DFT results

PBE+U predicts that Sr3Ni2O5 (Immm) ((100) biaxial strain, ε = -1.2%) has a magnetic moment per atom of 0.21 μB/atom. LAK predicts that Ti3VO8 (P-4m2) has a magnetic moment per atom of 0.08 μB/atom. GFN1-xTB (tight binding) predicts that Ge2SiC (P-4m2) ((100) biaxial strain, ε = +2%) has a calculated band-gap energy of 0.00 eV. PBE+D3 gives ordered Ge1.5Si1.5N4 (P-6) ((0001) biaxial strain, ε = +2%) an elastic strain energy of 12.68 meV per atom and an average in-plane stress (σxx + σyy)/2 (tensile > 0) of 8.598 GPa. GGA-PBE gives SrCo2As4 (Fddd) a max. atomic spin moment ms of 0.460 Bohr magnetons. GGA-PBEsol gives L12 FePd3 a lattice parameter a of 3.825 angstrom, a D_calc of 11.13 g/cm3, an average nearest-neighbor distance of 2.705 angstrom, a minimum distance from Fe to its nearest neighbors of 2.705 angstrom and a longest Fe–X distance (X = first-shell neighbor) of 2.705 angstrom. When it is measured, a = 3.851 Å (cP4, L1_2 type). GGA-PBEsol predicts that rock-salt VH (Fm-3m) has a density of states at the Fermi level of 0.796 states/eV per atom and an average Fermi velocity of 3.034 10⁵ m/s. PBEsol+D3(BJ) gives a nanosheet of AgBr (cell parameters taken from AgI) a calculated band-gap energy of 2.02 eV. GGA-PBE gives ordered Na0.5Li0.5Sn2As2 (P2/m) a volume of 25.6 Å^3/atom. PBE+D3 predicts that LiBaBi (P-62m) has a wavenumber of the lowest-lying optical phonon at the Brillouin zone centre (negative if imaginary) of 44.78 1/cm. PBE+D3(BJ) predicts that Sb2Te3 (R-3m) (+1.5% uniaxial strain along [11-20], other dimensions held) has a calculated band-gap energy of 0.00 eV. When unstrained Sb2Te3 (rhombohedral, R-3m) is measured, the band gap is 0.3 eV. GGA-PBEsol gives cubic perovskite BaNbO3 (Pm-3m) (remark: doubtful: two programs disagree under PBEsol) a νH of 0.281 and a longitudinal acoustic velocity (polycrystalline average) of 6.791 km s⁻¹. GGA-PBE gives Ba2NbZrO6 (P4/mmm) a lattice parameter a of 4.181 angstrom, a lattice constant c of 8.379 angstrom, a D_calc of 6.290 g/cm3, an average nearest-neighbor distance of 2.247 angstrom, a minimum distance from O to its nearest neighbors of 2.044 angstrom and a longest O–X distance (X = first-shell neighbor) of 2.146 angstrom. PET-OMat-S (machine-learned potential) predicts that Fe6PtNi (P4/mmm) ((001) plane strained biaxially by +2%, remaining dimensions unchanged) (remark: doubtful: it relaxed to a cell whose proportions differ from the given one's by over 8%) has an elastic strain energy of 8.568 meV per atom and an average in-plane stress (σxx + σyy)/2 (tensile > 0) of 5.527 GPa. PW91 predicts that CaSO4 (P6222) (remark: doubtful: it includes the strain energy of another functional's geometry) has a ΔHf of -2.28 eV per atom. In experiments on it, the formation enthalpy is -340.4 kcal/mol (α, soluble). GGA-PBEsol gives ordered Ga0.75Al0.25P0.75As0.25 (P3m1) (remark: without LO-TO splitting) a highest optical phonon frequency at Γ of 434 1/cm.